Calculated properties

[DFT (r2SCAN)] calcium silver hydride Ca₂AgH₆ in I4/mmm: net moment = 0.00 μB per atom
[DFT (LDA)] Rb2BeSiO4 in F-43m: net moment = 0.00 μB per atom
[DFT (r2SCAN)] yttrium tantalum nitride Y₂TaN₃ in C2/m: net moment = 0.00 μB per atom
[DFT (PBE)] LuInAl2 in P4/mmm: net moment = 0.00 μB per atom
[r²SCAN+rVV10] mercury aluminum telluride HgAl₂Te₄ in I4̄2m: net moment = 0.00 μB per atom
[DFT (r2SCAN)] Li-Zn-In compound Li₂ZnIn₂ in I4₁/amd: net moment = 0.00 μB per atom
[DFT (r2SCAN)] silver cobalticyanide in P3̄1m: net moment = 0.00 μB per atom
[DFT (r2SCAN)] lithium aluminum vanadium nitride LiAl₂VN₄ in Pmn2₁: net moment = 0.00 μB per atom
[r²SCAN+D4] AgBiS2 in Fd-3m: net moment = 0.00 μB per atom
[DFT (r2SCAN)] Ti2TaPd in P4/mmm: net moment = 0.00 μB per atom
[DFT (PBE)] Ba-La-In compound BaLaIn₂ in Cmmm: net moment = 0.00 μB per atom
[DFT (r2SCAN)] tantalum zinc carbide Ta₂ZnC in P6₃/mmc: net moment = 0.00 μB per atom
[optB86b-vdW] Hg4(BF4)F in P1: net moment = 0.00 μB per atom
[hybrid DFT (HSE06)] Th₂COF₂ in R3m: net moment = 0.00 μB per atom
[DFT (PBEsol)] Li3PdSi in R3m: net moment = 0.00 μB per atom
[DFT (r2SCAN)] thallium arsenide TlAs in F4̄3m: net moment = 0.00 μB per atom